Computed values

When ordered Cd₀.₅Zn₀.₅O in Cmc2₁, #36 is calculated with PBEsol, the volume is 12.8 Å³ per atom.

We ran BLYP on Zr₆N₅O(010) surface in C2/m, #12 (14.5 Å film) and found that its work function is 2.59 eV.

We ran TASK on CuGaTeS in Cc, #9 and found that its hole mass (harmonic mean over directions) is 0.346 m_e.

When gallium at the antimony position (Ga_Sb) in SrRu₄Sb₁₂ in Im3̄, #204 (1 in 24) is calculated with r2SCAN+SOC (remark: doubtful: it includes the strain energy of another functional's geometry), the substitution energy is 0.75 eV.

We ran PBEsol on PbSnSSe in P2/m, #10 and found that its calculated gap between filled and empty levels is 0.000 eV.

We ran HSE06 on fluorine at the sulfur position (F_S) in Ti₄C₂SSe in P6̄m2, #187 (1 in 4) and found that its density of states within about 0.4 eV of the Fermi level is 0.292 states/eV per atom.

When a (110) slab of Mg₂Cr₂O₇ (about 15 Å thick (on the ordered crystal's own axes), with S for the outermost O) is calculated with HISS (remark: doubtful: the cells may be in different spin or electronic states, so their differences needn't come from the stated change), the ionization potential is 6.52 eV.

We ran PET-OMAD-S (machine-learned potential) on Sn₂SiSeS₃ in Cm, #8 and found that its volume is 26.2 Å³ per atom.

When In4AlP4Sb in Imm2 is calculated with r2SCAN+D4+SOC, the hole mass (harmonic mean over directions) is 0.172 m_e.

When the (001) surface of In2VO5 in Cmcm (15.4 Å film) is calculated with HSE06, the calculated band gap is 2.06 eV.

We ran r²SCAN on FrYO2 in P63/mmc and found that its volume is 19.2 Å³ per atom.

We ran LDA+U on Li₃SbNi₂O₆(010) surface in C2/m, #12 (13.4 Å film) and found that its ionization potential is 5.53 eV.